| Compound | Case | Functional | Remark | ¹⁷O Fermi contact term [MHz] | ¹⁷O hyperfine coupling Axx (smallest-magnitude principal value) [MHz] | Intermediate-magnitude ¹⁷O A-tensor principal component [MHz] | Oxygen-17 principal hyperfine parameter A of largest magnitude [MHz] |
|---|---|---|---|---|---|---|---|
| amorphous InGaZnO4 | O atom (neighbours Zn at 1.97 Å (which has 5 O), Zn at 2.00 Å (4 O), In at 2.12 Å (5 O), Ga at 2.18 Å (5 O); 3.47 Å from the defect) at an O vacancy (charge +1; the missing O was bonded to 2 In, 1 Ga and 1 Zn; nearest metals Zn at 2.2 Å, In at 2.3 Å, In at 2.3 Å, Ga at 2.5 Å and Zn at 3.3 Å) | HSE06 on r2SCAN geometries | not checked against measurements; a learned potential made the glass; the structure isn't a minimum in HSE06; it may ionize in a larger cell; this form is never the stable one in HSE06 | -64.2 | -53.2 | -53.4 | -86.0 |